Computed values

[r²SCAN+rVV10] Sn-In-Zn-O glass (cation ratio Sn:In:Zn = 45:42:13) (remark: a learned potential made the glass): mass density = 6.69 g/cm^3
[r2SCAN meta-GGA] non-crystalline Fe–Si–B (76 at.% Fe, 9 at.% Si and 15 at.% B) (remark: a learned potential made the glass): mass density = 7.109 g/cm^3, CN_avg = 12.105, mean bond distance = 2.485 Å, formation energy per atom = -0.017 eV per atom
[r²SCAN+rVV10] aluminum hafnium silicon oxide glass (Hf/(Al+Hf+Si) = 0.07, Si/(Al+Hf+Si) = 0.07) (remark: a learned potential made the glass): mass density = 3.73 g/cm^3
[r²SCAN+rVV10] Ge–P–Se glass (25 at.% Ge, 6 at.% P and 69 at.% Se) (remark: a learned potential made the glass): mass density = 4.040 g/cm^3, Young's modulus = 13.764 GPa, CN_avg = 2.563, mean bond distance = 2.365 Å, formation energy per atom = -0.149 eV per atom
[r²SCAN+rVV10] amorphous Ta65Al19Si16 oxide (remark: a learned potential made the glass): mass density = 6.149 g/cm^3, Young's modulus = 93.988 GPa, mean number of nearest neighbours around a cation = 5.070, mean bond distance = 1.880 Å, formation energy per atom = -3.029 eV per atom
[r²SCAN+rVV10] In-Sn-Ga-O glass (cation ratio In:Sn:Ga = 54:37:9) (remark: a learned potential made the glass): mass density = 6.597 g/cm^3, Young's modulus = 112.055 GPa, mean number of nearest neighbours around a cation = 5.675, mean bond distance = 2.105 Å, formation energy per atom = -1.787 eV per atom
[r2SCAN meta-GGA] non-crystalline Zr–Ta–Cu (71 at.% Zr, 19 at.% Ta and 10 at.% Cu) (remark: a learned potential made the glass; some cells are partly ordered): mass density = 8.25 g/cm^3
[r²SCAN+rVV10] ZrTaOx glass (Zr:Ta = 65:35) (remark: a learned potential made the glass): mass density = 6.49 g/cm^3